Computed values

Q: What does r²SCAN give for HgGa4As4S in R3m (at 600 kelvin)?
A: The phonon frequency at which cumulative κ_lat reaches 50% of the total is 80 cm-1 and the phonon frequency at which cumulative κ_lat reaches 90% of the total is 145 cm-1.

Q: What does r²SCAN give for Nd4Si2O7Se3 in I41/amd (at 600 kelvin)?
A: The median free path of the heat carriers is 4.2 nm, the median vg of heat-carrying phonons is 2.3 km s⁻¹ and the median τ of heat-carrying phonons is 2.1 ps.

Task: estimate the r²SCAN result for Er(SeO3)Cl in Pnma (at 600 kelvin).
Answer: third-order force as a percentage of the second-order force for classical thermal displacements 22, four-phonon percentage of the total scattering rate of heat-carrying phonons 33 and tunnelling contribution as a percentage of thermal conductivity 28

Task: estimate the r²SCAN result for Hf2Au in I4/mmm.
Answer: plasma frequency along the a axis 4.1 eV and ωp (E ∥ c) 3.2 eV

Task: estimate the HSE06 + SOC result for holes in WMo2Te2Se4 in P3m1.
Answer: S at carrier concentration 1e+18 cm⁻³ and T = 600 K 614 uV/K, S at carrier concentration 1e+19 cm⁻³ and T = 600 K 457 uV/K, S at carrier concentration 1e+20 cm⁻³ and T = 600 K 259 uV/K and S at carrier concentration 1e+21 cm⁻³ and T = 600 K 77 uV/K

Task: estimate the HSE06 + SOC result for electrons in Sn3SeS2 in P-3m1.
Answer: S at carrier concentration 1e+18 cm⁻³ and T = 900 K -20 uV/K, S at carrier concentration 1e+19 cm⁻³ and T = 900 K -47 uV/K, S at carrier concentration 1e+20 cm⁻³ and T = 900 K -150 uV/K and S at carrier concentration 1e+21 cm⁻³ and T = 900 K -77 uV/K

Task: estimate the HSE06 + SOC result for B20 CoSi in P213.
Answer: 300 K intrinsic carrier concentration 1.1e+20 per cm³, 600 K intrinsic carrier concentration 2.2e+20 per cm³ and 900 K intrinsic carrier concentration 4e+20 per cm³

Task: estimate the r²SCAN result for Zr2Al3 in Fdd2.
Answer: Drude plasma energy 3.2 eV, Fermi-surface rms of the electron group velocity 0.38 ×10⁶ m/s, ħω_ln 19 meV, α²F(ω)/ω-weighted RMS phonon energy 24 meV, electron-phonon coupling constant λ times mean square phonon energy 190 meV² and median phonon energy weighted by α²F(ω)/ω 19 meV

Q: What does r²SCAN give for Tl2Au4S3 in Pmmn?
A: The per-axis rms displacement of Tl atoms from equilibrium at 298 K is 0.202 angstrom, the per-axis rms displacement of Au atoms from equilibrium at 298 K is 0.141 angstrom and the per-axis rms displacement of S atoms from equilibrium at 298 K is 0.156 angstrom.

Task: estimate the r²SCAN result for GeS2 in I-42d.
Answer: maximum polar-mode LO frequency ωLO 420 cm-1

Task: estimate the r²SCAN result for Ag2PO3F in C2/c.
Answer: average vibrational frequency of the silver atoms 76 cm-1, average vibrational frequency of the phosphorus atoms 611 cm-1, average vibrational frequency of the oxygen atoms 471 cm-1 and average vibrational frequency of the fluorine atoms 339 cm-1

Task: estimate the r²SCAN result for YBiCu2O2Se2 in P4mm (remark: signs depend on the cell's orientation).
Answer: piezoelectric strain constant d15 -28.6 pC/N, piezoelectric strain constant d31 1.8 pC/N and piezoelectric strain constant d33 -3.3 pC/N

Task: estimate the r²SCAN result for PtAlCrO6 in P42nm (at 600 K).
Answer: phonon frequency below which 50% of the heat is carried for a grain size of 100 nm 108 cm-1 and phonon frequency below which 90% of the heat is carried for a grain size of 100 nm 272 cm-1

Q: What does r2SCAN and r2SCAN+rVV10 give for Ba2MgBiAs in Cmc21?
A: The ε(0) is 16.0.

Task: estimate the r²SCAN result for BaSm2O4 in Pnma (at 300 kelvin).
Answer: third-order force as a percentage of the second-order force for classical thermal displacements 16, four-phonon percentage of the total scattering rate of heat-carrying phonons 7 and tunnelling contribution as a percentage of thermal conductivity 11

Task: estimate the r2SCAN+U+rVV10 result for Rb3V2Br9 in P63/mmc.
Answer: average vibrational frequency of the rubidium atoms 55 cm-1, average vibrational frequency of the vanadium atoms 220 cm-1 and average vibrational frequency of the bromine atoms 101 cm-1

Task: estimate the HSE06 + SOC result for electrons in Zn3TeS2 in Cc.
Answer: S at carrier concentration 1e+18 cm⁻³ and T = 900 K -413 uV/K, S at carrier concentration 1e+19 cm⁻³ and T = 900 K -223 uV/K and S at carrier concentration 1e+20 cm⁻³ and T = 900 K -80 uV/K

Q: What does r2SCAN+rVV10 and r2SCAN give for ZnInGaTe2Se2 in P1 (remark: signs depend on the cell's orientation)?
A: The e21 is -0.01 C m⁻², the e22 is 0.01 C m⁻², the e23 is 0.00 C m⁻², the e24 is 0.05 C m⁻², the e25 is 0.11 C m⁻² and the e26 is -0.01 C m⁻².

Q: What does r2SCAN and r2SCAN+rVV10 give for Ag2HgSiTeS3 in Cm (remark: signs depend on the cell's orientation)?
A: The r42^ion is 9.68 pm/V, the r11^ion is -3.14 pm/V, the r13^ion is -3.47 pm/V, the r51^ion is -2.47 pm/V, the r53^ion is -1.06 pm/V and the r23^ion is 4.03 pm/V.

Q: What does r²SCAN give for Mg2Si5N8 in Cc (at 600 K)?
A: The phonon frequency below which 50% of the heat is carried for a grain size of 100 nm is 100 cm-1 and the phonon frequency below which 90% of the heat is carried for a grain size of 100 nm is 571 cm-1.

Task: estimate the r²SCAN result for La4FeOS6 in Cm.
Answer: r.m.s. amplitude of vibration of lanthanum parallel to the a axis at 298 K 0.113 angstrom, rms displacement u_rms of La along [010] at T = 298 K 0.109 angstrom, rms displacement of La along c at 298 K 0.099 angstrom, r.m.s. amplitude of vibration of iron parallel to the a axis at 298 K 0.103 angstrom, rms displacement u_rms of Fe along [010] at T = 298 K 0.100 angstrom and rms displacement of Fe along c at 298 K 0.129 angstrom

Q: What does HSE06 + SOC give for electrons in CaTiWO6 in P-31c (remark: The electrons are so heavy that they may hop rather than move in bands, which the calculation assumes)?
A: The S at carrier concentration 1e+18 cm⁻³ and T = 300 K is -799 uV/K, the S at carrier concentration 1e+19 cm⁻³ and T = 300 K is -600 uV/K, the S at carrier concentration 1e+20 cm⁻³ and T = 300 K is -403 uV/K and the S at carrier concentration 1e+21 cm⁻³ and T = 300 K is -213 uV/K.

Task: estimate the PBEsol + SOC result for BaPdSb2 in Cmcm.
Answer: phonon energy at 50% accumulation of the 77 K electrical resistivity 7.7 meV

Q: What does r²SCAN give for Ca3ScRhO6 in R-3c?
A: The upper limit of the phonon spectrum is 681 cm-1, the maximum ωLO(Γ) is 681 cm-1, the mean vibrational frequency is 330 cm-1, the Debye temperature θD from the average phonon frequency is 633 K, the width of the widest forbidden frequency range between phonon bands is 6 cm-1 and the ZPVE is 61.4 meV per atom.